PBEsol at r²SCAN's lattice run on wurtzite GaN (P63mc), P on N's site next to interstitial H, charge -1, Cs symmetry finished: bond length H-Ga (the shortest at the defect) = 1.648 Å